Simulation summary

Calculations on MgIn2 in I4/mmm (+4.5% uniaxial strain along [110], other dimensions held) with MACE-MPA-0 (machine-learned potential) yield an energy difference ΔE with respect to the unstrained lattice of 5.839 meV/atom and a uniaxial normal stress (compression negative) of 1.545 GPa.
With MACE-MPA-0 (machine-learned potential), we obtain for Bi2GeO5 in Cmc21 (biaxially strained by +3% in the (001) plane, cell otherwise fixed) an energy difference ΔE with respect to the unstrained lattice of 12.13 meV/atom and a mean in-plane stress (negative in compression) of 3.823 GPa.